According to ωB97M-V//r²SCAN+rVV10 with a CCSD(T) cluster correction, the reaction SiH2CH3* + H* → SiH2* + CH4(g) (elimination from an adsorbed fragment; the group's CH3 leaves with the other site's H) at the two atoms of one dimer (Si-SiH2CH3 and Si-H) on otherwise H-covered Si(001)-2×1 (2.36 nm² cell) (remark: not checked against measurements; may be too high, as the path was followed without spin; the path's product lies well above the lowest) has a reverse barrier height with respect to the products in their adsorbed state of 0.76 eV.